π-SnSe by r²SCAN+rVV10 -> net moment 0.0 μB/atom
Zr$_{12}$Al$_4$N$_9$ [P$\bar{6}$2m] by DFT (r2SCAN) -> net moment 0.0 μB/atom
Tl2Sc7N6 [P63/mmc] by r²SCAN+rVV10 -> net moment 0.0 μB/atom
AlLaLi$_2$O$_4$ [I$\bar{4}$2m] by hybrid DFT (HSE06) -> net moment 0.0 μB/atom
CuZn4S4F [P213] by DFT (r2SCAN) -> net moment 0.0 μB/atom
Cu2Al2SeS3 [C2] by DFT (r2SCAN) -> net moment 0.0 μB/atom
Li2CuAlP2 [P-4m2] by hybrid DFT (HSE06) -> net moment 0.0 μB/atom
Mg2RhB6 [Pbam] by DFT (r2SCAN) -> net moment 0.0 μB/atom
InTi$_2$As$_2$O [I4/mcm] by DFT (r2SCAN) -> net moment 0.0 μB/atom
GaEr [Cmcm] by DFT (r2SCAN) (remark: 4f moments left out) -> net moment 0.1 μB/atom
V$_3$GaO$_9$ [C2/c] by DFT (r2SCAN) -> net moment 0.0 μB/atom
Na$_2$Si$_2$O$_5$ [I4/m] by DFT (r2SCAN) -> net moment 0.0 μB/atom
SrSb$_3$S$_3$Br$_5$ [P1] by r²SCAN+rVV10 -> net moment 0.0 μB/atom
ZnNiAs [F$\bar{4}$3m] by r²SCAN+rVV10 -> net moment 0.0 μB/atom
IrYH$_6$ [R$\bar{3}$m] by DFT (r2SCAN) -> net moment 0.0 μB/atom
Al$_4$La$_5$Br$_4$ [I4/mcm] by r²SCAN+rVV10 -> net moment 0.0 μB/atom